Crystal; Space group; Theory; Average bond length from Zr to its 4 closest atoms [angstrom]
ordered Fr4Hf0.5Zr0.5Te4; Amm2; HSE06; 2.742
Au4Cu2ZrPbTe8; Amm2; r2SCAN; 2.792
ordered CaHf1.5Zr0.5Ir2; C222; r2SCAN; 2.684